excess Li atom in non-crystalline GeSe, charge +1, mean over cells | r²SCAN+rVV10 on r²SCAN geometries (remark: not checked against measurements; a learned potential made the glass) | migration energy barrier to a distance of 10 Å, referenced to the lowest site: 0.55 eV
the reaction WOF4* → WOF3* + F* on Si-terminated tetragonal WSi2(112) precovered with 3.2 N(CH3)2 per nm², 1.24 nm² cell | optB88-vdW//rev-vdW-DF2 (remark: the same calculation in rev-vdW-DF2 missed its lab check on clean surfaces' barriers; any barrier to entering the layer is left out; DFT didn't follow the whole path) | TS energy vs. gas-phase reactant: -0.45 eV
near-interfacial V_Si center in an Al2O3-on-Si(001) stack, 3.0 Å into the Si from interface 2, the lower (001) face of Si against Al2O3, at a site bonded to 4 Si | DFT-HSE06 (remark: one site in one model) | net magnetic moment (spin only) in charge state -4: 0.00 Bohr magnetons | shortest Si···Si separation across the vacancy, charge state -4: 2.95 Å | maximum Hirshfeld spin moment on a single atom (Si), charge state -4: 0.09 Bohr magnetons
gallium(III) arsenide, pair made of a beryllium substitutional on gallium and an interstitial lithium atom (Be_Ga–Li_i), charge 0 | DFT-r2SCAN | QTAIM charge of a single As atom 5.6 Å away from the defect centre: -0.65 e
carbon (Fd-3m), pair made of a substitutional aluminum dopant and an interstitial hydrogen atom (Al_C–H_i), net spin 1 μB at charge -1 and 0 μB at charge -2 | HISS (remark: the pair isn't bound at some charges; such values missed their lab check) | structural relaxation energy of the q = -1 state from the atomic positions of the q = -2 state: 0.22 eV | Huang–Rhys factor on the q = -1 potential energy surface, starting from the q = -2 structure: 2.7 | effective vibrational energy ħΩ of the charge -1 state along the -1/-2 configuration coordinate: 84 meV | structural relaxation energy of the q = -2 state from the atomic positions of the q = -1 state: 0.27 eV | Huang–Rhys factor on the q = -2 potential energy surface, starting from the q = -1 structure: 3.2 | effective vibrational energy ħΩ of the charge -2 state along the -1/-2 configuration coordinate: 84 meV
a-SiO2 surface at a coverage of 4.1 OH/nm², band of the Si-O stretch of OH bonded to Si (the 3rd highest in wavenumber of 3 such; one mode per cell) at the reacting site after the step (O)2Hf(NEtMe)2* + H2O → (O)2Hf(NEtMe)(OH)* + HNEtMe (earlier: Hf(NEtMe)4 binds at O-H and loses NEtMe as HNEtMe, then the grafted group loses NEtMe as HNEtMe to another O-H), 1.5 nm² cell | DFT-PBEsol (remark: not checked against measurements; one small patch, and a learned potential made the glass; the product may have lower forms) | absolute IR intensity A per cell (E-field perpendicular to the surface): 10 km/mol
monoclinic gallium(III) oxide, pair made of a hafnium substitutional on gallium and a zinc substitutional on gallium (Hf_Ga–Zn_Ga), charge +1, spin 1/2, on the Ga site with 4 O at a mean 1.84 Å and the Ga site with 6 O at a mean 2.00 Å, about C1 symmetry, nucleus: Ga with 4 O at 1.83 to 1.88 Å, 3.26 Å from the atom with the most spin | r²SCAN on HSE06 geometries | CQ(⁶⁹Ga): 20.1 MHz | net spin within the atom's Voronoi cell: -0.003 electrons
bixbyite indium(III) oxide, ruthenium substitutional on indium (Ru_In), S6-symmetric In site, charge +2, 3 unpaired electrons, no free-carrier scattering, 1e20 defects/cm³ | PBEsol (partly with r²SCAN force constants) + T-matrix and Boltzmann transport (remark: the same calculation in r2SCAN missed its lab check on dopants that give free carriers; the defect's scattering is probably a little low; leaves out scattering by the defect's spin or reorientation; the change in the bonds probably reaches beyond the atoms calculated) | kL (T = 300 K, boundary scattering length 20 nm): 3.33 W m⁻¹ K⁻¹ | kL (T = 300 K, boundary scattering length 100 nm): 5.53 W m⁻¹ K⁻¹ | kL (T = 300 K, boundary scattering length 1000 nm): 9.36 W m⁻¹ K⁻¹